Calculated properties

Task: estimate the LDA result for trigonal GePb2Te3 [P-3m1] (remark: without LO-TO splitting).
Answer: highest Γ-point phonon frequency 144 cm⁻¹

Q: What does PBEsol give for cubic LiCu2Si [Fm-3m] (at 15 gigapascals) (remark: without LO-TO splitting)?
A: The highest Γ-point phonon frequency is 512 cm⁻¹.